Computed values

At the r2SCAN+rVV10 on r2SCAN geometries level, cleavage through a sheet of Sn on Cu sites in the (111) plane of Cu (space group No. 225) (1 Sn per 4 primitive in-plane unit cells (planar density 4.52 × 10¹⁴ cm⁻²), electrically neutral cell, fracture plane between layers initially 2.06 Å apart) (remark: not checked against measurements) shows a change in unrelaxed cleavage energy per Sn atom with respect to the pristine crystal of -1.23 eV, a σ<sub>max</sub> of the rigid traction–separation curve (estimated at the r²SCAN peak position) of 18.4 GPa and a peak traction change Δσ<sub>max</sub>/σ<sub>max</sub>,0 relative to the pure crystal (estimated at the r²SCAN peak opening) of -23.6 %.